DFT results

| Crystal | Space group | Theory | Result |
|---|---|---|---|
| Br4 K1 Sb1 | C2/c, monoclinic | r2SCAN+rVV10 | effective mass of holes at an angle of 2° to [101̄] 1.7 m0; hole effective mass along b 3.8 m0; effective mass of holes at an angle of 10° to [101] 7.1 m0 |
| BiAlTeCl4 | I-4 | r2SCAN+rVV10 | bulk/shear modulus ratio 2.53; speed of longitudinal sound waves 2.60 km/s; transverse acoustic velocity 1.32 km/s; average sound speed v_avg 1.48 km/s; Debye temperature (ΘD) 141 K; κL,min 0.30 W/(m K) |
| HoBe13 | Fm-3c | r²SCAN | CIELAB lightness L* 75; redness (a*) -1; b* 4; CIE 1976 a,b chroma 4 |
| Ga1 La1 Ni1 Rh1 Sb1 | P4/nmm, tetragonal | r²SCAN | average partial charge on lanthanum by Bader partitioning 1.56 e; average partial charge on nickel by Bader partitioning -0.35 e; average partial charge on rhodium by Bader partitioning -1.05 e; average partial charge on gallium by Bader partitioning 0.27 e; average partial charge on antimony by Bader partitioning -0.44 e |
| Ge1 S4 Yb2 | P2₁/m, monoclinic | r²SCAN | average partial charge on ytterbium by Bader partitioning 1.58 e; average partial charge on germanium by Bader partitioning 1.36 e; average partial charge on sulfur by Bader partitioning -1.13 e |
| Cr2 O6 Sn1 Zn1 | R3, rhombohedral | HSE | calculated Eg^dir 4.14 eV; calculated Eg (with SOC) 3.97 eV |
| PrH2Cl | R-3m | r2SCAN+rVV10 | effective hole mass parallel to the ab plane 0.18 m0 |
| Ca1 Mg9 Zn3 | C2/m, monoclinic | r²SCAN | electric field gradient Vzz at Ca -0.95 ×10²¹ V/m²; (Vxx − Vyy)/Vzz at the Ca site 0.27; magnitude of the Ca quadrupole coupling constant 0.934 MHz; highest Ca NQR frequency 0.199 MHz |